Calculated properties

aqueous cleavage of the Si-Si bond of SiF-Si at a corner of a ten-atom cage cut from silicon and capped with H, as on a (111) face (a cluster model of silicon) by HF with H3O⁺, microsolvated by 3 additional H2O, c(preassociated etchant) = 1 mol/L, associative path | PBE0-D3(BJ)/SMD//B3LYP-D4 (remark: this method missed its lab check; the change with temperature is unreliable) | log10 of the Eyring rate per bond in s⁻¹ (80 °C, 1 mol/L of preassociated etchant) -8.0